Computed values

compound  system  method  remark  log10 of the frequency factor for reaction of the adsorbed molecule in s⁻¹ at 250 °C  log10 of the first-order rate constant for reaction of the adsorbed species, in s⁻¹, at 250 °C
pristine (100) surface of TiN  reaction [C5H7O2]* + TiCl4 → Cl* + [C5H7O2]TiCl3* at a full inhibitor layer of acetylacetone (enol) (bound by Hacac → C5H7O2* + ½ H2; 3.4 per nm²), less one molecule per cell,, supercell area 1.78 nm², p_gas = 10 Pa  transition-state theory on r2SCAN+rVV10  not checked against measurements; from a constrained structure, not a true saddle; the adsorbed precursor is ionized, so this holds only at about one per cell; with estimated vibrations  12.0  10.2